formula; space group; method; result
ZrFeSi; P4/nmm; r²SCAN; "hyperbolic window width 0.00 eV; average imaginary part of the interband relative permittivity (800–2500 nm) 32"
Y₂Pt₂Ag; P4/mbm; r²SCAN; D(EF) with spin-orbit interaction 0.55 per eV per atom